{"formula": "triclinic Mg4TiN4", "sg": "P-1, no. 2", "case": "point defect Vac(Mg), site 2i at 0.24 0.98 0.09, in the growth that favours it most", "xc": "r2SCAN with HSE06 band edges", "formation energy with Fermi level in mid gap [eV]": 4.04}